{"formula": "ZnNi₂PdSc₄(101̄0) surface", "sg": "#166", "case": "5.2 Å film", "xc": "PET-OMat-S (machine-learned potential)", "γ_surf [J/m²]": 1.27}
{"formula": "Ir3Rh5", "sg": "P4/mmm", "xc": "HSE06", "electronic density of states near the Fermi level (within about 0.2 eV) [states/eV per atom]": 0.832}